Crystal	Case	Functional	Remark	Result
a single Sb adatom on bare InP(110)	-	DFT-PBEsol	the same calculation in r2SCAN+rVV10 missed its lab check on barriers	hopping diffusion barrier in the easiest direction 0.233 eV; hopping diffusion barrier in the second easiest direction 0.947 eV
a-SiO2 (4.1 OH/nm²)	band of the rock of CH3 bonded to N (the 3rd highest in wavenumber of 3 such; 2 modes per cell) at the reacting site before the step O-H* + (O)2Hf(C5H5)(NMe2)* → (O)3Hf(C5H5)* + HNMe2 (earlier: HfCp(NMe2)3 binds at O-H and loses NMe2 as HNMe2, then the grafted group loses NMe2 as HNMe2 to another O-H), 1.5 nm² cell	DFT-PBEsol	not checked against measurements; one small patch, and a learned potential made the glass	infrared intensity (per cell, field normal to the surface) 0.1 km/mol
elementary step CoCl2* → CoCl* + Cl* on CoAl(110) (Al/Co termination, C2H5 precoverage 5.5 nm⁻²)	0.91 nm² cell	r2SCAN+rVV10//rev-vdW-DF2	this method puts whole depositions too far uphill; the energy of spin polarization is rev-vdW-DF2's; the layer rearranges into a higher form than its reference, and a lower one may exist; the program warned about an electronic state; the search may have missed a lower arrangement of the layer; the slab's lower magnetic state isn't used; may be off by tenths of an eV, from the treatment of spin	reaction energy (each species adsorbed separately) -1.05 eV
β-Si3N4(0001) with OH and NH coverages of 6.0 and 6.0 nm⁻²	etch step (*N)2Si(OH)2 + H2O(g) → (*N)Si(OH)3 + *NH (H2O breaking the Si-N back bond; once the site has reacted with 1 H2O; the site also has a dative bond to *NH2), 1.50 nm² cell	HSE06-D3(BJ)//r2SCAN+rVV10 with a ωB97M-V cluster correction	r2SCAN+rVV10 missed its lab check on barriers; a higher saddle may lie on the way; includes the relief of any strain from the step before; the surface is metastable, as it has a lower form	activation barrier (from the adsorbed state) 1.29 eV; transition-state energy (relative to the separated reactants) 0.58 eV